Simulation summary

Within LAK ΔSCF on r2SCAN geometries, an In atom (neighbours O at 2.07, 2.10, 2.13, 2.15, 2.27 and 2.53 Å; nearest metal Zn at 3.10 Å) in amorphous In-Ga-Zn-O (In:Ga:Zn = 2:3:1) (undefected host, quenched structure no. 1) (remark: not checked against measurements; a learned potential made the glass) is found to have a core-level In 3d binding-energy shift (relative to its element's mean in the defect-free film) of -0.50 eV.

Zn incorporated on the W sublattice in 2H-tungsten disulfide was studied in HSE06 (remark: a lower state may be missing), where its lowest stable charge equals -2 e.

The hop of a single Ru impurity into an adjacent Ir vacancy in Ir (iridium) (Fm-3m, cubic) (jump vector (0, 0.5, 0.5) in fractional coordinates, jump length 2.72 Å) was studied in PBEsol (remark: not checked against measurements; not relaxed in its magnetic state), where its energy barrier equals 2.90 eV.

Within optB88-vdW//rev-vdW-DF2, Al(N(CH3)2) adsorbed on Mo(110) (remark: the same calculation in rev-vdW-DF2 missed its lab check) is found to have a formation energy (against Al(s), CH4(g), NH3(g) and H2(g)) of 0.01 eV.

Within rev-vdW-DF2, atomic O adsorbed on Ru(0001) precovered with 5.9 C2H5 per nm² (1.02 nm² cell) is found to have a shortest bond from adsorbate O to surface Ru of 1.99 Å.

the Co-decorated Σ13 [-111](431) symmetrical tilt boundary in fcc copper (replacing Cu, 1.02 solute atoms per nm²) was studied in PBEsol, where its magnetic moment of the Co solute equals 1.50 μB.

Within r2SCAN+rVV10, the reaction O-H* + SiCl4 → O-SiCl3* + HCl (first ligand exchange) on hydroxylated (-111) surface of monoclinic ZrO2, bearing 4.5 bridging OH groups per square nanometre (1.33 nm² slab cell) is found to have a zero-point correction to the adsorption energy before reaction of 0.04 eV and a zero-point correction to the reaction energy (from the separated reactants to the separated products) of -0.12 eV.

Within r2SCAN+rVV10, a cluster of 3 Ta atoms on the bare monoclinic HfO2(-111) surface (lowest total energy among the structures sampled, no cluster-surface reaction) (remark: this method missed its lab check; rests on an intact structure that is metastable against reacting with the surface) is found to have a binding energy per atom against isolated adatoms (positive if bound) of 2.00 eV and an energy to detach one atom as an isolated adatom of 3.46 eV.

The etch step (*O)3SiF + HF(g) + HF(g) → (*O)2SiF2 + *OH + HF(g) (HF breaking the Si-O back bond, with a second HF as the proton's relay) on a-SiO2 slab carrying 1.4 free OH per nm² of surface (attack on the 1.66 Å bond of the Si with pre-reaction bonds to F (1.58 Å) and O (1.62, 1.64, 1.66 Å), in a cell of 1.45 nm²) was studied in HSE06-D3(BJ)//r2SCAN+rVV10 (remark: not checked against measurements; one patch of a glass that a learned potential made; one site of one small amorphous model; the surface is metastable, as it has a lower form), where its reaction energy (from the separated reactants to the separated products) equals -1.88 eV, its reaction energy (from the separated reactants to the separated products, at the best site found) equals -1.93 eV, its reaction energy (from the separated reactants to the adsorbed products, before desorption) equals -2.15 eV and its desorption energy of the gaseous product equals 0.27 eV.

Mg-doped InAs (F-43m, 2.8×10²⁰ cm⁻³, 1.56% of In sites substituted) (periodic dopant array, charge state q = 0, cell fixed to the undoped r2SCAN+rVV10 lattice, no SOC) was studied in TASK on r2SCAN geometries (remark: the same calculation in HSE06 missed its lab check), where its rise of the absorption edge equals 0.281 eV, its optical effective mass of the holes equals 0.462 m_e and its unscreened plasma energy equals 0.911 eV.

The reaction C3H7Cl2Si* + H* → C3H8 + Cl2Si* at a full inhibitor layer of trichloro(propyl)silane (bound by Si(nPr)Cl3 + H* → SiC3H7Cl2* + HCl; 2.6 per nm²) on amorphous Si3N4 with 4.3 NH2 and 4.3 NH per nm² (1.16 nm² cell) was studied in ωB97M-V//r2SCAN+rVV10 (remark: r2SCAN+rVV10 missed its lab check on layers' densities and losses; its edge-sharing tetrahedra may be unusually reactive; one patch of a glass that a learned potential made; the slab has a lower form), where its activation barrier equals 3.52 eV, its reaction energy (to the adsorbed products) equals 0.58 eV, its reaction energy (to the separated products) equals 0.69 eV and its desorption energy of the gaseous product equals 0.11 eV.

Within rev-vdW-DF2, atomic Al adsorbed on Al-terminated Al3Ti(110) is found to have a net Bader charge on the adsorbate of 0.03 e, a work function change on adsorption (one adsorbate per 1.4 nm²) of 0.06 eV and a highest harmonic wavenumber of the adsorbate of 204 cm-1.

The reaction O-H* + Mo(PhEt)2 → O-Mo(PhEt)(PhEt·H)* (Mo(PhEt)2 = bis(ethylbenzene)molybdenum) at a full inhibitor layer of acetic acid (bound by AcOH + OH* → C2H3O2* + H2O; 5.4 per nm²), less one molecule per cell, on amorphous Al2O3 with 7.2 OH per nm² (1.11 nm² cell) was studied in r2SCAN+rVV10 (remark: not checked against measurements; a surface atom is drawn up, over an unknown barrier; an unconfirmed saddle; one patch of a glass that a learned potential made; the reference layer relaxed to a lower form; the slab has a lower form), where its transition-state energy (relative to the separated reactants) equals 1.98 eV, its activation barrier (from the adsorbed state) equals 2.64 eV and its shift of the transition-state energy by the inhibitor (inhibited less uninhibited surface, each at its best site) equals 1.71 eV.

The reaction Si-O + HF → Si-F + H-O of one molecule with one Si-O bond in amorphous Si36F8O68 representing fluorosilicate glass (SiOF) with 7 at.% F (one 1.62 Å Si-O bond singled out for a low TS, attacked Si center bearing 1 F and 3 O, outgoing O attached to 2 Si with its other bond 122° from the one that breaks) was studied in transition-state theory on r2SCAN+rVV10 (remark: not checked against measurements; the glass is a bond-switching model; may be several orders of magnitude too high; the attacked bond doesn't fully break; no tunnelling or back reaction), where its log10 of the rate constant in s⁻¹ (once the molecule is beside the bond, 25 °C) equals -3.6 and its log10 of the rate per bond in s⁻¹ (in equilibrium with the gas at 1 bar, 25 °C) equals -4.0.

Within rev-vdW-DF2, the adsorbate cyclo[C(CCH2)CCCHCH] on a NiSi(111) slab with Ni and Si both in the terminating layer is found to have a net Bader charge on the adsorbate of -2.47 e, a work function change on adsorption (one adsorbate per 1.16 nm²) of -0.47 eV and a highest harmonic wavenumber of the adsorbate of 3122 cm-1.

An In atom (bonded to 6 O at 2.05 to 2.47 Å) in amorphous In-Ga-Zn-O (In:Ga:Zn = 1:2:1) (undefected host, quenched structure no. 4) was studied in HSE06 on r2SCAN geometries (remark: such values missed their lab check, which had only other elements; a learned potential made the glass; the sign means little, as η is near 1), where its quadrupole coupling C_Q of ¹¹⁵In equals -172 MHz.